DFT results

We ran r2SCAN meta-GGA on Ag<sub>2</sub>MgSbS<sub>4</sub> (#121) (lattice fixed to that of MgCu<sub>2</sub>SbS<sub>4</sub>) and found that its density of states within about 0.2 eV of the Fermi level is 0.332 states/eV per atom.
We ran WC on AgAu<sub>5</sub> (#123) (lattice fixed to that of Au<sub>5</sub>Cu) and found that its density of states within about 0.2 eV of the Fermi level is 0.271 states/eV per atom.